First-principles data

Q: What does ωB97M-V//PBE0-D3(BJ) give for the gas-phase reaction ZnEt2 → ZnHEt + C2H4 (remark: not checked against measurements)?
A: The molar enthalpy of reaction, Δ_rH_m, at 298 K is 99.5 kJ/mol, the ΔG (298 K, 1 bar) is 58 kJ/mol, the ΔG (500 K, 1 bar) is 28 kJ/mol and the ΔG (700 K, 1 bar) is -3 kJ/mol.

Q: What does transition-state theory with Eckart tunneling on ωB97M-V//ωB97X-D3(BJ) give for the gas-phase reaction WF6 + SiH(OSiH3)3 → WHF5 + SiF(OSiH3)3 (second reactant: a molecular model of a hydride; surface modeled: silica) (remark: not checked against measurements)?
A: The base-10 logarithm of the high-pressure-limit probability of reaction per collision at 100 °C is -18.8, the base-10 logarithm of the high-pressure-limit probability of reaction per collision at 200 °C is -16.0, the base-10 logarithm of the high-pressure-limit probability of reaction per collision at 300 °C is -14.2 and the base-10 logarithm of the high-pressure-limit probability of reaction per collision at 400 °C is -12.9.

Task: estimate the HSE06 result for V_O+NH near the interface of amorphous HfO2 on amorphous InGaZn4O7 (0.2 Å into the amorphous HfO2 from interface 1) (remark: one site in one model; shallow levels aren't counted; the passivant doesn't stay bonded at the defect; includes a wider rearrangement of the stack).
Answer: energetically favored charge state with the Fermi level at the top of the valence band of amorphous InGaZn4O7 4 e and thermodynamically stable charge state for E_F at the a-InGaZn4O7 CBM 0.00 e

Task: estimate the r²SCAN result for an In atom (bonded to 5 O; to 6 O without the defect; 2.20 Å from the defect) at an O vacancy (charge 0; the missing O was bonded to 2 In and 2 Zn; nearest metals Zn at 1.6 Å, In at 1.9 Å, In at 2.2 Å, Zn at 2.4 Å and In at 3.5 Å) in amorphous oxide with a metal composition of In:Ga:Zn = 2:1:1 (remark: such values missed their lab check, which had only other elements; a learned potential made the glass).
Answer: QCC C_Q for In-115 -126 MHz and η (EFG) 0.55